First-principles data

PET-MAD-S 1.6 (machine-learned potential) run on Cd2SSe (R-3m) finished: volume = 21.5 Å³ per atom
DFT (r2SCAN) run on Ca1 O6 Ru2 Zr1 (R32, #155) finished: net spin moment = 0.20 μ_B/atom